Computed values

LDA predicts that a two-dimensional (2D) nanosheet of MgCl₂ (remark: without LO-TO splitting) has a highest zone-center phonon of 407 cm⁻¹.
mBEEF gives RuTa₄ in #87 a volume of 16.4 Å³ per atom.
rMS-RPBEl predicts that Al₃RuHf₂ in #194 (remark: doubtful: it includes the strain energy of another functional's geometry) has a formation energy of -0.59 eV per atom.
PBEsol predicts that TaCoSi in Pnma has a formation energy of -0.79 eV per atom.